First-principles data

| compound | space group | case | theory | mean nearest-neighbour distance [angstrom] | vertical height h between the lowest and highest atoms [angstrom] | mean interlayer distance [angstrom] |
|---|---|---|---|---|---|---|
| PdNb2S6 | C2/m | sheet, 2 layers | rev-vdW-DF2 | 2.413 | 9.540 | 5.866 |